Computed values

With HSE06, we obtain for As on Si's site next to F on C's site in 4H-SiC in P63mc (remark: shallow levels aren't counted) a q_max (most positive stable charge) of 2 e and a lowest charge at which the defect is stable of 0 e.